Q: What does DFT-PBEsol give for orthorhombic Ti4CoNi3 in Amm2 (remark: doubtful: the cell and its end members may not have kept one structure)?
A: The mixing energy relative to TiCo and TiNi in the Cmcm structure is 10.80 meV per atom.